First-principles data

* V2H in C222: SOGGA calculated band-gap energy 0.0 eV [experiment: VH0.5 (alloy): band gap 0 eV (a metal, no gap)]
* Zn3PdAg in C2/c, pressurized to 2.5 GPa: rev-vdW-DF2 calculated band-gap energy 0.0 eV
* Ba4Se2BrCl3 in Cm, in the unit cell of Sr4Se2BrCl3: evGW0@r2SCAN calculated band-gap energy 4.7 eV
* In4GeS3 in I4/mmm, uniaxial strain ∥ [100]: +2%: r²SCAN calculated band-gap energy 0.0 eV
* Al5As2Sb3 in I-4m2: LDA calculated band-gap energy 0.7 eV
* M'-lutetium orthotantalate in P2/c: PBEsol calculated band-gap energy 4.0 eV
* Mg2Sc2Pt4B in I4/mmm: HSE06 calculated band-gap energy 0.0 eV
* Ca3SSe2 in Immm: TASK calculated band-gap energy 3.5 eV
* MgCd3TeS3 in Cm: evGW@r2SCAN calculated band-gap energy 2.7 eV
* ZrNb3C3 in R3m, at 1.5 GPa: HSE03 calculated band-gap energy 0.0 eV
* HfTi2NbN4 in P3m1: HSE06 calculated band-gap energy 0.0 eV
* WRu2Ag in Cmcm, on the lattice of WRu2Ir: r²SCAN calculated band-gap energy 0.0 eV
* Sn3ZnO4 in Amm2, (001) plane strained biaxially by -3%: r2SCAN0 calculated band-gap energy 1.9 eV
* CsRbH4P2 in Pm: HSE06 calculated band-gap energy 2.9 eV
* Pt5AlGa in P4/mmm: HSE06 calculated band-gap energy 0.0 eV
* ZrMo3S6Te2 in P3m1: HSE06+D3(BJ) calculated band-gap energy 0.0 eV
* Hf4ZnGaC2 in P-6m2: WC calculated band-gap energy 0.0 eV
* Sc3Sb2S in P-3m1: LDA calculated band-gap energy 0.0 eV
* SrTa2S5O in Cm: TASK calculated band-gap energy 2.0 eV
* LaCuZnGa2 in I-4m2: HSE06 calculated band-gap energy 0.0 eV
* stannite Cu2HgGeTe4, in the unit cell of Cu2HgSiTe4: r2SCAN0 calculated band-gap energy 1.2 eV
* Cu7Ge in Fm-3m, +1.5% [110]/[001] shear strain: AM05 calculated band-gap energy 0.0 eV
* Na2Fe2OSe2 in I4/mmm: PBEsol+SOC calculated band-gap energy 0.0 eV
* InAl2As2Bi in P3m1, in the unit cell of InAl2As2Sb: GW (G₀W₀@HSE06) calculated band-gap energy 0.8 eV